Computed values

formula  symmetry  functional  result
CaNi₄Ga  Cmmm  r2SCAN  E_f -0.3 eV atom⁻¹
Li₂AgVCl₆  R3  r²SCAN+U shifted to the HSE06 gap  long-wavelength limit of the optical refractive index n∞ 1.89; high-frequency relative permittivity 3.56; n(589 nm) 1.95; long-wavelength birefringence 0.008; optical anisotropy Δn (589 nm) 0.015; photon energy at which the direct absorption coefficient reaches 1 μm⁻¹ 2.67 eV